Computed values

Within DFT (r2SCAN), triclinic Gd4NiHf2O12 [P-1] is found to have a shear modulus G of 80 GPa and a Young's modulus of 209 GPa.

Within DFT (r2SCAN), the (120) surface of Li7CuHf4O12 [P2] is found to have an E_surf of 1.12 J/m².

Within DFT (r2SCAN), rhombohedral CmZnPO [R-3m] is found to have a volumetric mass density of 8.62 g/cm³, a formation energy with respect to competing phases of -95 meV atom⁻¹ and a cohesion energy of 4.83 eV per atom.

orthorhombic Th2Hf3 [Cmcm] was studied in DFT (r2SCAN), where its volumetric mass density equals 12.42 g/cm³, its formation energy with respect to competing phases equals 89 meV atom⁻¹, its cohesion energy equals 6.11 eV per atom and its total DOS at the Fermi energy equals 1.10 per eV per atom.

Within r2SCAN+rVV10, tetragonal Sr2BeAs2 [P42/mcm] is found to have a theoretical smallest valence-to-conduction band separation at the same k-point of 0.65 eV.

Within DFT (r2SCAN), rhombohedral BaSnO3 [R-3] is found to have a magnetic moment per atom of 0.00 Bohr magnetons per atom.

LaMoO5 [P-1] was studied in DFT (r2SCAN), where its shear modulus G equals 42 GPa and its Young's modulus equals 113 GPa.

monoclinic TaAs2 [C2/m] was studied in DFT (r2SCAN), where its magnetic moment per atom equals 0.00 Bohr magnetons per atom.

In experiments on GdScO3 (Pnma), the density is 6.638 g/cm³ (perovskite, from unit-cell volume). Within BEEF-vdW, perovskite GdScO3 is found to have a volumetric mass density of 6.44 g/cm³.

Within DFT (PBEsol), rhombohedral Sc2Mg2Zr2Nb4CuAl9 [R-3m] is found to have a magnetic moment per atom of 0.00 Bohr magnetons per atom.

Within DFT (r2SCAN), MnSc4AlNb6O24 [P-1] is found to have a magnetic moment per atom of 0.00 Bohr magnetons per atom.

Within hybrid DFT (HSE06), cubic CaPt3Ti4O12 [Im-3] is found to have a theoretical band gap of 1.89 eV.

Within hybrid DFT (HSE06), trigonal Mg63Zn8GeN48 [P3] is found to have a theoretical band gap of 0.74 eV.

Ca3Fe2Si3O12 [Ia-3d] was studied in r2SCAN+U+rVV10, where its maximum on-site magnetic moment equals 4.06 μ_B, its saturation magnetization equals 0.00 T and its energy change from FM to the most stable non-FM ordering equals -7 meV per magnetic atom.

A (2 1 1) slab of tetragonal Ti4AuGa2Al9 [I4/mmm] was studied in DFT (r2SCAN), where its E_surf equals 1.59 J/m².

Within DFT (r2SCAN), a (1 1 0) slab of orthorhombic ZnBeTe2 [Pmc21] is found to have an E_surf of 0.31 J/m².